DFT results

Al4PSb3 (space group P-4m2) (+1.5% shear strain between [001] and [110]) was studied in PBEsol, where its minimum optical phonon frequency ω<sub>min</sub> at the Γ point (imaginary modes negative) equals 54.13 cm⁻¹.
Within PET-OMat-S (machine-learned potential), PtPd2NiSi2 (space group P-4m2) is found to have a minimum optical phonon frequency ω<sub>min</sub> at the Γ point (imaginary modes negative) of 104.8 cm⁻¹.
MoWSi<sub>2</sub>C<sub>4</sub> (space group P3m1, No. 156) was studied in PET-OMAD-S (machine-learned potential), where its minimum optical phonon frequency ω<sub>min</sub> at the Γ point (imaginary modes negative) equals 77.58 cm⁻¹.
Ga3AlAs4 (space group Amm2) (at 6 GPa) was studied in GFN1-xTB (tight binding), where its minimum optical phonon frequency ω<sub>min</sub> at the Γ point (imaginary modes negative) equals 27.70 cm⁻¹.
HgZnNCl (space group P3m1) was studied in PBE+D3(BJ), where its minimum optical phonon frequency ω<sub>min</sub> at the Γ point (imaginary modes negative) equals 43.79 cm⁻¹.
Ba2AlNbO6 (space group Fm-3m) was studied in MACE-MPA-0 (machine-learned potential), where its minimum optical phonon frequency ω<sub>min</sub> at the Γ point (imaginary modes negative) equals 130.3 cm⁻¹.
Within PBE, naquite (FeSi) (+2.4% uniaxial strain parallel to [001]) is found to have a minimum optical phonon frequency ω<sub>min</sub> at the Γ point (imaginary modes negative) of 199.8 cm⁻¹.
Experimentally, ZrO2 (Fm-3m) has an electronic permittivity of 4.8 (cubic) and a refractive index of 2.18 (cubic, at 589 nm, cubic zirconia). Experimentally, ZrO2 (baddeleyite, P21/c) has a size of the birefringence of 0.07 (greatest minus least index). Within PBEsol, cubic ZrO2 (space group Fm-3m) is found to have a minimum optical phonon frequency ω<sub>min</sub> at the Γ point (imaginary modes negative) of 247.4 cm⁻¹, a mean electronic dielectric constant ε<sub>∞</sub> of 5.848, a n<sub>avg</sub> (long-wavelength limit, mean over directions) of 2.418 and a double refraction (n<sub>e</sub> − n<sub>o</sub>) of 0.000.
Al<sub>2</sub>Ga<sub>2</sub>AsSb<sub>3</sub> (space group P-4m2, No. 115) was studied in MACE-MPA-0 (machine-learned potential), where its minimum optical phonon frequency ω<sub>min</sub> at the Γ point (imaginary modes negative) equals 55.87 cm⁻¹.
Within r²SCAN, AlGa<sub>2</sub>P<sub>3</sub> (space group P3m1, No. 156) ((0001) plane strained biaxially by +2.4%) is found to have a minimum optical phonon frequency ω<sub>min</sub> at the Γ point (imaginary modes negative) of 54.89 cm⁻¹.
PbHgFe<sub>4</sub> (space group P-6m2, No. 187) was studied in MACE-MPA-0 (machine-learned potential), where its minimum optical phonon frequency ω<sub>min</sub> at the Γ point (imaginary modes negative) equals -59.79 cm⁻¹.
Within SevenNet-0 (machine-learned potential), awaruite (Ni<sub>3</sub>Fe) is found to have a minimum optical phonon frequency ω<sub>min</sub> at the Γ point (imaginary modes negative) of 193.1 cm⁻¹.
Within PET-OMat-S (machine-learned potential), Ti<sub>4</sub>ZrHf<sub>3</sub>Si<sub>8</sub> (space group Pm, No. 6) is found to have a minimum optical phonon frequency ω<sub>min</sub> at the Γ point (imaginary modes negative) of 95.51 cm⁻¹.
InGa2Sb3As2P4 (space group P1) was studied in PET-MAD-S 1.6 (machine-learned potential), where its minimum optical phonon frequency ω<sub>min</sub> at the Γ point (imaginary modes negative) equals 55.30 cm⁻¹.
Within PBE, a two-dimensional structure of ZrAsBr (+2% in-plane biaxial strain) is found to have a minimum optical phonon frequency ω<sub>min</sub> at the Γ point (imaginary modes negative) of 78.98 cm⁻¹.
Within SevenNet-0 (machine-learned potential), NaLiNb2S6 (space group R32) is found to have a minimum optical phonon frequency ω<sub>min</sub> at the Γ point (imaginary modes negative) of -161.9 cm⁻¹.